Computed values

| compound | case | functional | remark | solute segregation energy at the fracture surface, lowest-energy site of both surfaces, relative to a substitutional site in bulk Cu (negative means attraction to the surface) [eV] |
|---|---|---|---|---|
| molybdenum solute at the Σ11[1-10](113) symmetrical tilt grain boundary in face-centered cubic copper | one solute atom per 0.85 nm² | DFT-r2SCAN | not checked against measurements | -0.22 |